Calculations on AlCoRuTa [P4mm, no. 99] (at 4 gigapascals) with PBE yield a density of states within about 0.2 eV of the Fermi energy of 0.566 states/eV per atom and a mean Fermi speed of 3.353 10⁵ m/s.
Calculations on ordered MoS1.5Te0.5 [Imm2, no. 44] with PBE+D3(BJ) yield an effective mass of electrons of 0.64 m_e.
With PBE, we obtain for potassium hexahydridoplatinate (K2PtH6) [Fm-3m, no. 225] an average volume per atom of 15 Å³/atom.
Calculations on Mg2NCl [R-3m] with PET-OMAD-S (machine-learned potential) yield an average volume per atom of 14 Å³/atom.